Simulation summary

K2CuSb [Cmcm, no. 63] by PBE => density ρ 3.290 g/cc, mean nearest-neighbour distance 3.057 Å, unit cell dimension a 10.63 Å, b-axis lattice constant 7.943 Å, c lattice constant 6.302 Å, ⟨d⟩ from the Cu site to its 2 NNs 2.528 Å
Pd3Nb2Se8 [Pbam, no. 55], -1% biaxial strain in the (001) plane by PET-MAD-S 1.6 (machine-learned potential) => average volume per atom 23.3 Å³/atom
Ba3Zr2TiO9 [P-3m1, no. 164] by PBE => unit cell dimension a 5.876 Å, c lattice constant 7.204 Å, density ρ 6.061 g/cc, mean nearest-neighbour distance 2.222 Å
RuIr2NiSi8 [Cm, no. 8] by WC (remark: doubtful: it includes the strain energy of another functional's geometry) => formation enthalpy -0.45 eV/atom
ordered ZnS0.5Se0.5 [P3m1, no. 156] by LDA (remark: without LO-TO splitting) => highest phonon wavenumber at q = 0 (without LO–TO splitting) 313 1/cm
MgZnTe2 [R3m] by MACE-MPA-0 (machine-learned potential) => average volume per atom 32.2 Å³/atom
Rb3MnZn2F9 [P63/mmc, no. 194] by r2SCAN => net spin moment 0.33 μB per atom
Hf2TiSnS8, 2D slab by PBE => theoretical band gap Eg 0.68 eV